Computed values

crystal  space group  case  theory  remark  result
In2TeSe  P63mc, No. 186  Pb substituting for In (next to 1 In and 3 Te), 1 in every 16 substituted  rev-vdW-DF2  -  ΔE_sub 0.9 eV
Cu7Ni  Fm-3m, No. 225  neutral Cu vacancy defect (next to 12 Cu), 32-atom simulation cell, Ni-rich chemical potentials  MACE-MPA-0 (machine-learned potential)  -  formation energy 1.0 eV
NbWSe4  Cm  sheet, 2 layers  PBE+D3(BJ)  -  workfunction 5.4 eV
Bi2InSb3Te9  Cm, No. 8  atomically thin sheet, 2 layers thick  r²SCAN+D4  doubtful  valence band maximum below the vacuum level 5.1 eV
SnSi4C5  P3m1, No. 156  neutral Sn self-interstitial, 30 atoms/cell  HSE06@PBE  -  computed widest band gap in the vicinity of the Fermi level 1.320 eV; computed HOMO-LUMO energy gap ΔE_HL 1.320 eV
Hf2ZrTiS8  P2/m, No. 10  atomically thin sheet, 3 layers thick  vdW-DF-C09  -  electron affinity χ 5.6 eV
indium (In)  I4/mmm, No. 139  (001) facet, film thickness 6.5 Å  DFT (PBEsol)  -  average distance from each atom to its closest neighbor 3.299 angstrom; film thickness (nucleus to nucleus) 4.457 angstrom
NbMo3S8  Pmm2, No. 25  Sb substituting for S (site 1 of 4), 1 in every 16 substituted  PBE+D3(BJ)  -  density of electronic states g(E) within roughly 0.4 eV on either side of the Fermi level 0.271 states/eV per atom